First-principles data

| crystal | space group | case | method | remark | result |
|---|---|---|---|---|---|
| calcite-type scandium borate | - | V$_\text{O}$ | r2SCAN with HSE06 band edges | - | number of unpaired electrons per defect of charge +2 0.00; number of unpaired electrons per defect of charge +1 1; number of unpaired electrons per defect of charge 0 0.00; number of unpaired electrons per defect of charge -1 1; number of unpaired electrons per defect of charge -2 0.00 |
| SrCa3Te4 | Cmmm | Li on Ca's site, site 4f at 0.25 0.25 0.5 | r2SCAN+rVV10 with HSE06 band edges | further charges may be stable | number of unpaired electrons per defect of charge 0 1; number of unpaired electrons per defect of charge -1 0.00 |
| rhombohedral Mg$_{2}$P$_{2}$Se$_{6}$ | R$\bar{3}$ | Cl$_\text{Se}$ | r2SCAN+rVV10 with HSE06 band edges | - | number of unpaired electrons per defect of charge +1 0.00; number of unpaired electrons per defect of charge 0 1; number of unpaired electrons per defect of charge -1 0.00 |
| orthorhombic lithium orthogermanate (Li$_{4}$GeO$_{4}$) | Cmcm | O$_\text{i}$ | r2SCAN with HSE06 band edges | further charges may be stable | number of unpaired electrons per defect of charge +1 1; number of unpaired electrons per defect of charge 0 0.00; number of unpaired electrons per defect of charge -2 0.00 |